1. a C dangling bond (backed by three C, a C on a Si site of the top layer) with Al in place of the C near the interface of SiO2 on the polar faces of 4H-SiC (model 4), 1.1 Å into the 4H-SiC from interface 1, the Si face, (0001), of 4H-SiC against SiO2: HSE06 (remark: one site in one model; a hybrid's energy for a metal is a doubtful reference; not checked against measurements) passivation reaction energy (negative if exothermic) exchanging atoms with fcc Al and graphite (Fermi level at mid-gap of 4H-SiC) -3.34 eV